Computed values

compound & symmetry & case & theory & relative total energy (R$\bar{3}$c phase taken as zero) [meV atom⁻¹] \\
\hline
CO2 & P42/mnm & started as P42/mnm & DFT-LDA & -3.38 \\
alpha-N & Pa$\bar{3}$, No. 205 & starting from the Pa-3 structure & PET-MAD-S 1.6+D3(BJ) (machine-learned potential) & 0.70 \\